According to r²SCAN, BaPtSi (space group Cmce, no. 64) has an E_surf for the lowest-energy termination of the most easily formed face of 0.53 J m-2 and a work function of the most stable termination of the lowest-energy surface of 1.11 eV. At the r2SCAN+rVV10 level, PbS6Zn5 (space group C2/m, no. 12) shows a magnetic moment per atom of 0.00 μ_B/atom. According to r²SCAN, B2Co3Fe3Te (space group P4_2/mcm, no. 132) has a ρ of 7.71 g/cc, a formation energy with respect to competing phases of 135 meV per atom, an E_coh of 4.86 eV per atom and a Fermi-level density of states of 0.51 per eV per atom. According to r²SCAN, NNi2 (space group P4/mmm, no. 123) has a magnetic moment per atom of 0.00 μ_B/atom. At the HSE06 level, KNdTe2 (space group R-3m) (remark: 4f levels left out) shows a calculated minimum vertical gap between the valence and conduction bands of 2.74 eV and a calculated SOC-corrected band gap of 1.63 eV. According to r²SCAN, Cr4S7TeZn (space group R3m, no. 160) has a magnetic moment per atom of 0.77 μ_B/atom. According to r²SCAN, AgErMg (space group P-62m, no. 189) has an E_f of -0.28 eV per atom. According to r²SCAN, IrRe3 (space group P6_3/mmc, no. 194) has a cell volume per atom of 14.5 Å³/atom.